First-principles data

Calculations on Ca3Hf3Al2C2 (space group #115) (uniaxial [110] strain of +1%) with MACE-MPA-0 (machine-learned potential) yield a strain-induced change in total energy of 0.964 meV per atom and a σ (uniaxial, tension positive) of 1.511 GPa.